Simulation summary

Compound & Symmetry & System & Method & Result \\
\hline
C3BrN & P21/m & at 4 GPa & HSE06+D3 & maximum first-shell bond length around carbon 1.350 angstrom; volume strain εV -23.57 % \\
triclinic C₃₄H₂₀F₄O₂ & No. 2 & under 4.5 GPa & r²SCAN+D3(BJ) & maximum first-shell bond length around carbon 1.444 angstrom; volume strain εV -15.91 % \\
triclinic C₅H₄N₂O₃Se₂ & No. 2 & - & HSE06+D3 & maximum first-shell bond length around carbon 1.502 angstrom \\
triclinic C₂₂H₁₀Cl₄N₂ & No. 2 & under 3 GPa & HSE06+D3 & maximum first-shell bond length around carbon 1.428 angstrom; volume strain εV -15.99 % \\